First-principles data

According to MACE-MPA-0+D3(BJ) (machine-learned potential), the point defect Va_{S} (q = 0) (site 3 of 3) in CdHg4S5 in I-4m2, No. 119 (30-atom supercell, elemental reference states) has a defect formation energy of 1.93 eV.
At the r2SCAN level, the point defect Va_{Nb} (q = 0) in zircon-type BNbO4 (36-atom supercell, elemental reference states) (remark: doubtful: it includes the strain energy of another functional's geometry) shows a defect formation energy of 18.64 eV.